DFT results

Calculations on an inhibitor layer of 3-hexyne (bound by hexyne → C6H9* + ½ H2) on clean (100) surface of TiN (1.78 nm² cell) with RPBE//r²SCAN+rVV10 (remark: r2SCAN+rVV10 missed its lab check on layers' densities and losses; its electronic state is in doubt) yield a saturation coverage (until sites run out or further molecules gain over 0.5 eV less than the first) of 2.2 molecules per nm².
Calculations on an inhibitor layer of benzaldehyde (bound by benzaldehyde → C7H5O* + ½ H2) on bare (110) face of molybdenum (1.54 nm² cell) with rev-vdW-DF2//r²SCAN+rVV10 (remark: r2SCAN+rVV10 missed its lab check on layers' densities and losses) yield a saturation coverage (until sites run out or further molecules gain over 2.0 eV less than the first) of 2.0 molecules per nm².
With optB88-vdW//r²SCAN+rVV10, we obtain for an inhibitor layer of ethanol (bound by EtOH → C2H5O* + ½ H2) on bare (0001) face of ruthenium (1.57 nm² cell) (remark: r2SCAN+rVV10 missed its lab check on layers' densities and losses) a saturation coverage (until sites run out or further molecules gain over 0.7 eV less than the first) of 5.7 molecules per nm².
With optB88-vdW//r²SCAN+rVV10, we obtain for an inhibitor layer of (dimethylamino)trimethylsilane (bound by SiMe3(NMe2) → SiC5H14N* + ½ H2) on bare Cu(111) (1.48 nm² cell) (remark: r2SCAN+rVV10 missed its lab check on layers' densities and losses; the full layer is unfavourable at 200 °C and 100 Pa; the full layer's count is a toss-up; this layer may not form) a saturation coverage (until sites run out or further molecules gain over 0.5 eV less than the first) of 2.7 molecules per nm².
With rev-vdW-DF2//r²SCAN+rVV10, we obtain for an inhibitor layer of aniline (bound by aniline + OH* → C6H6N* + H2O) on amorphous SiO2 surface with an OH density of 4.1 nm⁻² (1.45 nm² cell) (remark: r2SCAN+rVV10 missed its lab check on layers' densities and losses; one patch of a glass that a learned potential made; the full layer is unfavourable at 200 °C and 100 Pa; the slab has a lower form; this layer may not form) a saturation coverage (until sites run out or further molecules gain over 0.5 eV less than the first) of 3.4 molecules per nm².
With rev-vdW-DF2//r²SCAN+rVV10, we obtain for an inhibitor layer of butanal (bound by butanal → C4H7O* + H*) on bare C54-phase TiSi2(001) (1.57 nm² cell) (remark: r2SCAN+rVV10 missed its lab check on layers' densities and losses; the slab has a lower form) a saturation coverage (until sites run out or further molecules gain over 1.4 eV less than the first) of 3.8 molecules per nm².
With r²SCAN+rVV10, we obtain for an inhibitor layer of hexafluoroacetylacetone (enol) (bound by Hhfac + NH2* → C5HO2F6* + NH3) on amorphous Si3N4 film surface with NH2 and NH site densities of 4.3 and 4.3 nm⁻², respectively (1.16 nm² cell) (remark: this method missed its lab check on layers' densities and losses; one patch of a glass that a learned potential made; the slab has a lower form) a saturation coverage (until sites run out or further molecules gain over 0.5 eV less than the first) of 1.7 molecules per nm².
Calculations on an inhibitor layer of 1,3-dimethylimidazol-2-ylidene (bound by IMe + H* → C5H9N2*) on amorphous HfO2 surface with an OH density of 6.7 nm⁻² (1.19 nm² cell) with ωB97M-V//r²SCAN+rVV10 (remark: r2SCAN+rVV10 missed its lab check on layers' densities and losses; one more molecule would fit; one patch of a glass that a learned potential made) yield a saturation coverage (until sites run out or further molecules gain over 0.5 eV less than the first) of 0.8 molecules per nm².
Calculations on an inhibitor layer of pinacolborane (bound by HBpin → BC6H12O2* + ½ H2) on bare (110) face of tungsten (1.48 nm² cell) with rev-vdW-DF2//r²SCAN+rVV10 (remark: r2SCAN+rVV10 missed its lab check on layers' densities and losses; this form may be reached only by further steps) yield a saturation coverage (until sites run out or further molecules gain over 1.9 eV less than the first) of 2.7 molecules per nm².
Calculations on an inhibitor layer of imidazole (bound by imidazole → imidazole*) on amorphous Al2O3 surface with an OH density of 7.2 nm⁻² (1.11 nm² cell) with optB88-vdW//r²SCAN+rVV10 (remark: r2SCAN+rVV10 missed its lab check on layers' densities and losses; one more molecule would fit; one patch of a glass that a learned potential made; the slab has a lower form) yield a saturation coverage (until sites run out or further molecules gain over 0.5 eV less than the first) of 0.9 molecules per nm².
Calculations on an inhibitor layer of (dimethylamino)trimethylsilane (bound by SiMe3(NMe2) + H* → SiC3H9* + C2H7N) on disordered RuO2 layer on Ru(0001), with 3.8 OH per nm² (a model of ruthenium's native oxide) (1.57 nm² cell) with r²SCAN+rVV10 (remark: this method missed its lab check on layers' densities and losses; one patch of a glass that a learned potential made) yield a saturation coverage (until sites run out or further molecules gain over 0.7 eV less than the first) of 2.5 molecules per nm².